DFT results

| Compound | Space group | Case | Functional | Magnetic moment [μB/atom] | experiment |
|---|---|---|---|---|---|
| L21 TiCo2Ge | - | +1% biaxial strain in the (110) plane | DFT (LDA) | 0.37 | unstrained TiCo2Ge (L2_1, Fm-3m): saturation moment per atom = 0.485 μB |
| V2Fe3Al | P4/mmm, no. 123 | - | PBEsol+SOC | 0.14 | - |
| Fe2Ga | I4/mcm | - | PBEsol+SOC | 1.56 | - |
| VS2 | R-3m | - | r2SCAN+D3(BJ) | 0.31 | - |